{"formula": "Si dangling bond (backed by two Si and one O) with added O near the interface of HfSiO4 on Si(001)", "case": "d = 0.6 Å into Si, interface 2: lower Si(001)/HfSiO4", "xc": "r2SCAN", "remark": "one site in one model; a nearby site is lower; a lower state of another sort isn't counted; the site was built around H, so may be tight; a lower structure may be missing; the passivant also bonds to other atoms; includes a wider rearrangement of the stack; not checked against measurements", "detachment energy of oxygen as a free atom, with the charge state staying at -1 [eV]": 8.40}
{"formula": "amorphous Ga-Zn-O with Ga:Zn = 2:1", "case": "O atom (bonded to 2 Ga and 1 Zn at 1.79 to 1.96 Å), undefected host, quenched structure no. 4", "xc": "r2SCAN", "remark": "such values missed their lab check; a learned potential made the glass", "¹⁷O quadrupolar coupling constant C_Q [MHz]": 5.45, "quadrupole asymmetry parameter η": 0.57}
{"formula": "reaction IrCl(CO)3* → IrCl(CO)2* + CO* on Al/Ir-terminated IrAl(110) precovered with 2.0 CH3CH(CH2)CH3 per nm²", "case": "1.02 nm² of surface per periodic cell", "xc": "harmonic transition-state theory on RPBE//rev-vdW-DF2", "remark": "a bond is so stretched that an adsorbate may be little more than its pieces; an adsorbed state may be short-lived; it may split as it lands; may be too fast, as any rise to the separated fragments isn't counted; further bonds break past the saddle", "log10 of the forward rate coefficient in s⁻¹ at 200 °C": 8.5, "log10 of the forward rate coefficient in s⁻¹ at 300 °C": 9.3, "log10 of the forward rate coefficient in s⁻¹ at 400 °C": 9.9}
{"formula": "reaction Al(C2H5)3* → Al(C2H5)2* + C2H5* on Al/Rh-terminated RhAl(110) precovered with 3.0 CH2CHCH2 per nm²", "case": "1.01 nm² of surface per periodic cell", "xc": "RPBE//rev-vdW-DF2", "remark": "the barrier may be too high, as the path starts above the reactants' lowest state; no saddle was found on the path", "maximum energy along the proposed reaction path, relative to the gas-phase reactant [eV]": 1.62, "peak energy shift ΔE_peak vs. the clean surface (proposed path, gas-referenced energies) [eV]": 1.42}
{"formula": "Zn diffusion along the Σ7 (321)[-111] symmetric tilt grain boundary in fcc Rh", "xc": "r2SCAN", "remark": "this method missed its lab check; may depend on the cell's width", "zinc interstitial or interstitialcy migration barrier in the [1-45] direction [eV]": 1.73}
{"formula": "pristine CoSi2(111) terminated by a complete Si–Co–Si triple layer", "case": "surface Co atom (bonded to 7 Si, and to Hf of the adsorbate; 0.6 Å below the adsorbate-free surface's top heavy atom; one of 3 alike) beside intact adsorbed HfCp(NMe2)3, 0.91 nm⁻² coverage", "xc": "r2SCAN ΔSCF on r2SCAN+rVV10 geometries", "remark": "its lab check passed, but had no case like this; partly dissociated, with a bond stretched by over 18%", "XPS chemical shift of Co 2p3/2 from the substrate component [eV]": -0.14, "Co 2p3/2 core-level shift excluding final-state screening, relative to the same line of the substrate [eV]": -0.06, "final-state contribution to the Co 2p3/2 core-level shift relative to the substrate peak [eV]": -0.08}
{"formula": "the reaction CH3CH(CH3)OH* → CH3CH(CH2)OH* + H* on Mo(110) precovered with 10.7 O per nm²", "case": "1.12 nm² cell", "xc": "harmonic transition-state theory on r2SCAN+rVV10//rev-vdW-DF2", "remark": "the same calculation in rev-vdW-DF2 missed its lab check on clean surfaces' barriers; the layer has a lower arrangement that the search missed; the barrier may be too high, as the path starts above the reactants' lowest state; any barrier to entering the layer is left out; may be too fast, as any rise to the separated fragments isn't counted", "log10 of the reactive uptake coefficient at 300 °C, excluding site blocking by the layer": -4.4}
{"formula": "excess Ir atom in non-crystalline InGaZnO4", "case": "EF = Eg/2 above the VBM", "xc": "PBEsol on r2SCAN geometries", "remark": "not checked against measurements; a learned potential made the glass; charge or spin leaves the guest in some cells", "preferred charge state [e]": 3}
{"formula": "Si-N bond scission by aqueous H3PO4 in Si(OH)3-NHSiH3 (a model cluster for Si3N4)", "case": "plus 4 explicit H2O, etchant conc. 1 M, proceeding associatively", "xc": "r2SCAN-D4/SMD//B3LYP-D4", "remark": "this method missed its lab check", "Gibbs free energy of the reactant complex relative to the separated reactants at 25 °C [kJ/mol]": 16.2, "Gibbs free energy of the first transition state (Si-O bond formation) relative to the separated reactants at 25 °C [kJ/mol]": 35.8, "ΔG of the adduct intermediate with respect to the separate reactants at 25 °C [kJ/mol]": 4.2, "ΔG(isolated reactants → transition state 2) for cleavage of the Si–N bond at 25 °C [kJ/mol]": 14.7, "relative free energy of the product complex (PC) at 25 °C, with the sum of the isolated reactants set to zero [kJ/mol]": -40.8}
{"formula": "aqueous Si–C bond cleavage in the low-k SiCOH model cluster Si(OH)F2–CH3 by H2O with the assistance of ethylenediamine", "case": "plus 3 explicit H2O, etchant conc. 1 M, proceeding associatively", "xc": "ωB97M-V/SMD//B3LYP-D4", "remark": "this method missed its lab check", "ΔG‡ at 25 °C (maximum rise in G from the reactants or any prior minimum) [kJ/mol]": 143.5, "base-10 logarithm of the per-bond Eyring rate in s⁻¹ at 25 °C and an etchant concentration of 1 mol L⁻¹": -12.3, "log10 of the bimolecular Eyring rate constant per bond (L mol⁻¹ s⁻¹, 25 °C, dilute limit)": -11.7}
{"formula": "zinc-blende SiC (3C, F-43m) containing 7.6×10²⁰ Tl atoms/cm³ in place of 1.56% of the C atoms", "case": "neutral dopants arranged periodically, fixed undoped r2SCAN cell, without spin-orbit interaction", "xc": "r2SCAN", "remark": "not checked against measurements; its carriers are neither clearly free nor bound", "host-core-aligned shift of the valence band maximum (VBM) with doping [eV]": -0.112, "Bloch character retained by the valence band edge [%]": 88, "Tl character at the top of the valence band [%]": 0.6, "exchange splitting of the valence band maximum (minority minus majority spin) [eV]": 0.008, "host-core-aligned shift of the conduction band minimum (CBM) with doping [eV]": -0.002, "conduction-band-edge spectral weight after doping [%]": 96}
{"formula": "pristine copper (111) substrate", "case": "C atom (bonded to 3 H and C; one of 2 alike) of intact adsorbed acetylacetone (enol), 1.14 nm⁻² coverage", "xc": "PBEsol ΔSCF on r2SCAN+rVV10 geometries", "remark": "not checked against measurements", "core-level C 1s binding-energy shift (relative to C bonded to 3 H and C in gaseous Hacac, a mean over 2 such atoms, after adding the adsorbate-free surface's work function) [eV]": -1.26}
{"formula": "bilayer of α-In2Se3-type In2Te3 (fourfold side down) sliding from AbBcA BaAcB to AbBcA CbBaC stacking", "case": "stacking listed bottom to top, anions in uppercase", "xc": "rev-vdW-DF2", "remark": "not checked against measurements; rough, as the gap is nearly or fully closed; a layer's own planes slip at some shifts, so it may keep its form only by symmetry; sensitive to the choice of valence shells; a change to the β form may be easier than sliding", "sliding barrier (out of AbBcA CbBaC stacking) [meV per unit cell]": 30.77, "sliding barrier per area (out of AbBcA CbBaC stacking) [meV/Å²]": 1.880, "sliding barrier (out of AbBcA BaAcB stacking) [meV per unit cell]": 26.32}
{"formula": "near-interface O vacancy in Al2O3/Si(001)", "case": "5.3 Å into the amorphous Al2O3 from interface 2, the lower (001) face of Si against Al2O3, at a site bonded to 3 Al, Fermi level at the VBM of Si, against O2 molecules", "xc": "HSE06", "remark": "one site in one model; not checked against measurements", "defect formation energy E_f for q = +1 [eV]": 6.10, "defect formation energy E_f for q = 0 [eV]": 6.41}
{"formula": "(101) surface of α-cristobalite SiO2 with 4.9 Q³ silanols/nm²", "case": "band of the O-H stretch of hydrogen-bonded OH bonded to Si (2 modes per cell) at the reacting site before the step O-Hf(C5H5)(OH)2* + H2O → O-Hf(OH)3* + CpH (earlier: HfCp(NMe2)3 binds at O-H and loses NMe2 as HNMe2, then H2O replaces the grafted group's NMe2 with OH, releasing HNMe2 (twice)), cell covering 1.6 square nanometres", "xc": "r2SCAN+rVV10", "remark": "such values missed their lab check in r2SCAN+rVV10", "min. harmonic freq. in the band [cm-1]": 3368, "upper end of the band's harmonic frequency range [cm-1]": 3381}
{"formula": "γ-InSe (R3m) with As on 6.25% of the Se sites (1.1×10²¹ cm⁻³)", "case": "bulk layered crystal, periodic array of neutral dopants, site beside 3 In (in its layer's lower half, along z), at the undoped r2SCAN+rVV10 lattice, site symmetry 3m, no spin-orbit coupling", "xc": "LAK on r2SCAN+rVV10 geometries", "remark": "not checked against measurements; another form is close in energy, and other methods may prefer it", "ratio of free-hole concentration to dopant concentration": 1}
{"formula": "excess Y atom in non-crystalline Ru80P20", "case": "initial guess: largest voids, structure relaxed, mean across sites", "xc": "PBEsol on r2SCAN geometries", "remark": "not checked against measurements; a learned potential made the glass", "solution energy relative to bulk Y [eV]": -0.43}
{"formula": "hydrogen-terminated Ge(111) surface", "case": "reaction SiH3CH3(g) + H* → SiH2CH3* + H2(g) (exchange with a surface group; the two bonds swap partners) at a surface Ge atom, cell cross-section 1.25 nm² parallel to the surface", "xc": "transition-state theory on RPBE//r2SCAN+rVV10", "remark": "not checked against measurements", "log₁₀ of the rate of crossing the barrier from the gas, per free site, in s⁻¹, at p = 1 Torr and T = 300 °C": -19.6, "log₁₀ of the rate of crossing the barrier from the gas, per free site, in s⁻¹, at p = 1 Torr and T = 400 °C": -16.3, "log₁₀ of the rate of crossing the barrier from the gas, per free site, in s⁻¹, at p = 1 Torr and T = 500 °C": -13.8}
{"formula": "reaction HfH(cyclo[CCHCHCHCH])CpCl* → HfH(cyclo[CCHCHCHCH])Cl* + (Cp)* on Hf/N-terminated HfN(100)", "xc": "harmonic transition-state theory on rev-vdW-DF2", "remark": "this method missed its lab check on barriers; the barrier may be far too high, as the path may not begin at the reactant's lowest pose; the saddle is mainly another motion than the bond's breaking", "log10 of the forward rate coefficient in s⁻¹ at 200 °C": 3.5, "log10 of the forward rate coefficient in s⁻¹ at 300 °C": 5.0, "log10 of the forward rate coefficient in s⁻¹ at 400 °C": 6.1, "log10 of the site-normalized backward rate constant in s⁻¹ at unit coverages, 300 °C": 3.8}
{"formula": "amorphous In-Zn-O with In:Zn = 1:2", "case": "O atom (bonded to 2 In and 1 Zn; 3.19 Å from the defect) at an O vacancy with one H 2.5 Å away (charge -1; as H on metal; the missing O was bonded to 1 In and 3 Zn; the metals nearest to the vacant site are In at 1.6 Å, Zn at 1.8 Å, Zn at 1.8 Å, Zn at 2.1 Å and In at 3.4 Å)", "xc": "HSE06 on r2SCAN geometries", "remark": "such values missed their lab check; a learned potential made the glass; it may ionize in a larger cell; metals trap two of the electrons, and in HSE06 such forms are almost never as stable as charge +1", "¹⁷O quadrupolar coupling constant C_Q [MHz]": 2.73}
{"formula": "hafnium zirconate", "sg": "Pc, no. 7", "case": "complex formed by carbon on the oxygen site and yttrium on the zirconium site, polar orthorhombic phase, Hf and Zr in alternate (001) planes, charge 0, spin 1/2, on the O site with 2 Hf and 1 Zr at a mean 2.11 Å, about C1 symmetry, nucleus: O with 2 Zr at 2.03 to 2.11 Å and 1 Hf at 2.24 Å, 2.75 Å from the atom with the most spin", "xc": "DD-PBE0 on HSE06 geometries", "remark": "this charge is never the stable one", "¹⁷O A_iso [MHz]": -8.99, "anisotropic part b of the ¹⁷O hyperfine interaction (A∥ = a_iso + 2b) [MHz]": -3.39, "nuclear quadrupole coupling constant of ¹⁷O [MHz]": 1.40, "spin density integrated over the atom's Voronoi cell [electrons]": 0.024}
{"formula": "the reaction HCHO* → HCO* + H* on Ru(0001) precovered with 1.3 dmbd per nm²", "case": "1.59 nm² cell, dmbd: 2,3-dimethylbutadiene", "xc": "optB88-vdW//rev-vdW-DF2", "remark": "the same calculation in rev-vdW-DF2 missed its lab check on clean surfaces' barriers; any barrier to entering the layer is left out", "transition-state energy relative to the gas-phase reactant [eV]": -1.22}
{"formula": "Ruddlesden-Popper phase Sr4Zr3O10", "case": "(001) epilayer, in-plane strain +2%, space group P21/c, Ruddlesden-Popper prototype axes a ≤ b, monodomain, strain clamped, T = 0 K", "xc": "PBEsol", "remark": "not checked against measurements; the Ruddlesden-Popper cell can't hold tilts that may lower it", "⟨εs⟩": 41.3, "out-of-plane ε(0)": 20.5, "static dielectric constant along a": 51.7, "static dielectric tensor component εbb": 51.7, "static dielectric tensor component εcc": 20.5}
{"formula": "superlattice of alternating (001) layers of rock-salt MgO and ZnO", "case": "repeated bilayers of 2 and 2 cation planes, free of stress, P4/nmm symmetry, pseudocubic axes chosen so that a ≤ b", "xc": "LDA", "remark": "not checked against measurements", "length of lattice vector a [angstrom]": 4.194, "unit-cell edge length b [angstrom]": 4.194, "c-axis length [angstrom]": 4.186, "volume per f.u. [Å^3]": 18.41}